Simulation summary

Within DD-RSH-CAM, neutral O at an interstitial site in Al3PSb2 (space group No. 6) (48-atom simulation cell) is found to have a calculated largest eigenvalue gap in the neighborhood of the Fermi level of 1.468 eV and a calculated HOMO-LUMO gap of 1.468 eV.